First-principles data

Within r2SCAN+U, Cs3Fe2F9 in P63/mmc is found to have a lattice vibrational free energy at 50 K of 40 meV per atom, a lattice vibrational free energy at 100 K of 36 meV per atom, a lattice vibrational free energy at 200 K of 16 meV per atom, a lattice vibrational free energy at 298 K of -12 meV per atom, a lattice vibrational free energy at 600 K of -142 meV per atom and a lattice vibrational free energy at 1000 K of -371 meV per atom.
Within r2SCAN, La3FeAlS7 in P63 is found to have a lattice vibrational free energy at 50 K of 36 meV per atom, a lattice vibrational free energy at 100 K of 33 meV per atom, a lattice vibrational free energy at 200 K of 15 meV per atom, a lattice vibrational free energy at 298 K of -12 meV per atom, a lattice vibrational free energy at 600 K of -139 meV per atom and a lattice vibrational free energy at 1000 K of -366 meV per atom.
Hg(HF)2(AsF6)2 in No. 2 was studied in r2SCAN+rVV10, where its lattice vibrational free energy at 50 K equals 83 meV per atom, its lattice vibrational free energy at 100 K equals 80 meV per atom, its lattice vibrational free energy at 200 K equals 67 meV per atom, its lattice vibrational free energy at 298 K equals 47 meV per atom, its lattice vibrational free energy at 600 K equals -50 meV per atom and its lattice vibrational free energy at 1000 K equals -232 meV per atom.
Within r2SCAN, Hf2N2S in P63/mmc is found to have a lattice vibrational free energy at 50 K of 63 meV per atom, a lattice vibrational free energy at 100 K of 61 meV per atom, a lattice vibrational free energy at 200 K of 51 meV per atom, a lattice vibrational free energy at 298 K of 32 meV per atom, a lattice vibrational free energy at 600 K of -60 meV per atom and a lattice vibrational free energy at 1000 K of -239 meV per atom.
Within r2SCAN+rVV10, the zinc beryllium telluride ZnBeTe2 in No. 122 is found to have a lattice vibrational free energy at 50 K of 37 meV per atom, a lattice vibrational free energy at 100 K of 32 meV per atom, a lattice vibrational free energy at 200 K of 13 meV per atom, a lattice vibrational free energy at 298 K of -17 meV per atom, a lattice vibrational free energy at 600 K of -149 meV per atom and a lattice vibrational free energy at 1000 K of -383 meV per atom.
Within r2SCAN+rVV10, SbAsP2 in No. 8 is found to have a lattice vibrational free energy at 50 K of 37 meV per atom, a lattice vibrational free energy at 100 K of 33 meV per atom, a lattice vibrational free energy at 200 K of 14 meV per atom, a lattice vibrational free energy at 298 K of -15 meV per atom, a lattice vibrational free energy at 600 K of -144 meV per atom and a lattice vibrational free energy at 1000 K of -375 meV per atom.
Within r2SCAN+rVV10, Ge2SiSe4 in No. 14 is found to have a lattice vibrational free energy at 50 K of 29 meV per atom, a lattice vibrational free energy at 100 K of 24 meV per atom, a lattice vibrational free energy at 200 K of 0.0 meV per atom, a lattice vibrational free energy at 298 K of -34 meV per atom, a lattice vibrational free energy at 600 K of -182 meV per atom and a lattice vibrational free energy at 1000 K of -436 meV per atom.
Within r2SCAN, CaH2P2O7 in C2/c is found to have a lattice vibrational free energy at 50 K of 128 meV per atom, a lattice vibrational free energy at 100 K of 126 meV per atom, a lattice vibrational free energy at 200 K of 119 meV per atom, a lattice vibrational free energy at 298 K of 107 meV per atom, a lattice vibrational free energy at 600 K of 41 meV per atom and a lattice vibrational free energy at 1000 K of -93 meV per atom.
Within r2SCAN+U+rVV10, VBr3 (vanadium(III) bromide) in No. 2 is found to have a lattice vibrational free energy at 50 K of 26 meV per atom, a lattice vibrational free energy at 100 K of 20 meV per atom, a lattice vibrational free energy at 200 K of -3 meV per atom, a lattice vibrational free energy at 298 K of -38 meV per atom, a lattice vibrational free energy at 600 K of -188 meV per atom and a lattice vibrational free energy at 1000 K of -447 meV per atom.
Within r2SCAN, CoGe2 (cobalt digermanide) in No. 140 is found to have a lattice vibrational free energy at 50 K of 31 meV per atom, a lattice vibrational free energy at 100 K of 27 meV per atom, a lattice vibrational free energy at 200 K of 9 meV per atom, a lattice vibrational free energy at 298 K of -20 meV per atom, a lattice vibrational free energy at 600 K of -152 meV per atom and a lattice vibrational free energy at 1000 K of -386 meV per atom.
intermetallic PrCd in No. 221 was studied in r2SCAN, where its lattice vibrational free energy at 50 K equals 13 meV per atom, its lattice vibrational free energy at 100 K equals 3 meV per atom, its lattice vibrational free energy at 200 K equals -32 meV per atom, its lattice vibrational free energy at 298 K equals -79 meV per atom, its lattice vibrational free energy at 600 K equals -269 meV per atom and its lattice vibrational free energy at 1000 K equals -581 meV per atom.
Sr2Cu(PO4)2 in No. 12 was studied in r2SCAN, where its lattice vibrational free energy at 50 K equals 82 meV per atom, its lattice vibrational free energy at 100 K equals 80 meV per atom, its lattice vibrational free energy at 200 K equals 70 meV per atom, its lattice vibrational free energy at 298 K equals 54 meV per atom, its lattice vibrational free energy at 600 K equals -30 meV per atom and its lattice vibrational free energy at 1000 K equals -194 meV per atom.
the strontium bismuth aluminum selenide Sr2BiAlSe5 in No. 36 was studied in r2SCAN+rVV10, where its lattice vibrational free energy at 50 K equals 25 meV per atom, its lattice vibrational free energy at 100 K equals 19 meV per atom, its lattice vibrational free energy at 200 K equals -6 meV per atom, its lattice vibrational free energy at 298 K equals -42 meV per atom, its lattice vibrational free energy at 600 K equals -196 meV per atom and its lattice vibrational free energy at 1000 K equals -460 meV per atom.
the cobalt tantalum fluoride CoTa2F12 in No. 2 was studied in r2SCAN+U+rVV10, where its lattice vibrational free energy at 50 K equals 55 meV per atom, its lattice vibrational free energy at 100 K equals 52 meV per atom, its lattice vibrational free energy at 200 K equals 38 meV per atom, its lattice vibrational free energy at 298 K equals 16 meV per atom, its lattice vibrational free energy at 600 K equals -91 meV per atom and its lattice vibrational free energy at 1000 K equals -289 meV per atom.
Within r2SCAN, W3Mo in Fm-3m is found to have a lattice vibrational free energy at 50 K of 32 meV per atom, a lattice vibrational free energy at 100 K of 29 meV per atom, a lattice vibrational free energy at 200 K of 13 meV per atom, a lattice vibrational free energy at 298 K of -14 meV per atom, a lattice vibrational free energy at 600 K of -141 meV per atom and a lattice vibrational free energy at 1000 K of -368 meV per atom.
Within r2SCAN, tetragonal magnesium orthotitanate is found to have a lattice vibrational free energy at 50 K of 75 meV per atom, a lattice vibrational free energy at 100 K of 74 meV per atom, a lattice vibrational free energy at 200 K of 69 meV per atom, a lattice vibrational free energy at 298 K of 57 meV per atom, a lattice vibrational free energy at 600 K of -13 meV per atom and a lattice vibrational free energy at 1000 K of -161 meV per atom.